yttrium indium sulfide (YInS2) in R-3m / DFT (r2SCAN) / density-of-states mass of the electrons 2.24 mₑ / electron mass in the lightest direction 0.73 mₑ / electron mass in the heaviest direction 1.16 mₑ / electrons' distance to the next band at their edge 0.23 eV / density-of-states mass of the holes 0.38 mₑ / hole mass in the lightest direction 0.18 mₑ
BPSe4 in I222 / DFT (r2SCAN) / density-of-states mass of the electrons 0.84 mₑ / electron mass in the lightest direction in r2SCAN 0.55 mₑ / electron mass in the heaviest direction 1.85 mₑ / electrons' distance to the next band at their edge 2.46 eV / density-of-states mass of the holes 2.01 mₑ / hole mass in the lightest direction 0.91 mₑ
Ga3LiSb2Se2 in P-4m2 / DFT (r2SCAN) / density-of-states mass of the electrons 0.07 mₑ / electron mass in the lightest direction 0.07 mₑ / electron mass in the heaviest direction 0.11 mₑ / electrons' distance to the next band at their edge 1.40 eV / density-of-states mass of the holes 1.26 mₑ / hole mass in the lightest direction 0.30 mₑ
magnesium zinc telluride (MgZnTe2) in F-43m / DFT (r2SCAN) / density-of-states mass of the electrons 0.147 mₑ / electron mass in the lightest direction 0.154 mₑ / electron mass in the heaviest direction 0.154 mₑ / electrons' distance to the next band at their edge 0.69 eV / density-of-states mass of the holes 2.304 mₑ / hole mass in the lightest direction 0.716 mₑ
Li2ThN2 in P-3m1 / r2SCAN+rVV10 / density-of-states mass of the electrons 3.07 mₑ / electron mass in the lightest direction 0.94 mₑ / electron mass in the heaviest direction 0.98 mₑ / electrons' distance to the next band at their edge 1.80 eV / density-of-states mass of the holes 1.32 mₑ / hole mass in the lightest direction 0.83 mₑ
Ta2NbN3S3 in Pmmn / DFT (r2SCAN) / density-of-states mass of the electrons 1.58 mₑ / electron mass in the lightest direction 0.22 mₑ / electron mass in the heaviest direction 10.15 mₑ / electrons' distance to the next band at their edge 0.11 eV / density-of-states mass of the holes 0.48 mₑ / hole mass in the lightest direction 0.14 mₑ
In2TeSe2 in I4_1md / r2SCAN+rVV10 / density-of-states mass of the electrons 0.20 mₑ / electron mass in the lightest direction 0.20 mₑ / electron mass in the heaviest direction 0.21 mₑ / electrons' distance to the next band at their edge 0.56 eV / density-of-states mass of the holes 2.82 mₑ / hole mass in the lightest direction 1.96 mₑ
cesium silver chloride (CsAgCl2) in P4/nmm / DFT (r2SCAN) / density-of-states mass of the electrons 0.38 mₑ / electron mass in the lightest direction 0.36 mₑ / electron mass in the heaviest direction 0.44 mₑ / electrons' distance to the next band at their edge 0.90 eV / density-of-states mass of the holes 5.85 mₑ / hole mass in the lightest direction 1.11 mₑ
calcium indium tantalum oxide (Ca2InTa3O10) in P4/mmm / DFT (r2SCAN) / density-of-states mass of the electrons 0.89 mₑ / electron mass in the lightest direction 0.30 mₑ / electrons' distance to the next band at their edge 0.27 eV / density-of-states mass of the holes 3.94 mₑ / hole mass in the lightest direction 1.16 mₑ / holes' distance to the next band at their edge 0.81 eV
CaNb2O4 in Pbcm / DFT (r2SCAN) / density-of-states mass of the electrons 2.14 mₑ / electron mass in the lightest direction 0.96 mₑ / electron mass in the heaviest direction 1.77 mₑ / electrons' distance to the next band at their edge 0.37 eV / density-of-states mass of the holes 0.70 mₑ / hole mass in the lightest direction 0.61 mₑ
α-ZrI2 / r2SCAN+rVV10 / density-of-states mass of the electrons 3.121 mₑ / electron mass in the lightest direction 0.437 mₑ / electrons' distance to the next band at their edge 0.05 eV / density-of-states mass of the holes 1.31 mₑ / hole mass in the lightest direction 0.753 mₑ / hole mass in the heaviest direction 1.107 mₑ
PtGeTe in P2_13 / r2SCAN+D4 / density-of-states mass of the electrons 2.74 mₑ / electrons' least distance to the next band, among the states near their edge 0.00 eV / electron mass in the lightest direction 0.97 mₑ / electron mass in the heaviest direction 0.97 mₑ / electrons' distance to the next band at their edge 0.02 eV / density-of-states mass of the holes 1.33 mₑ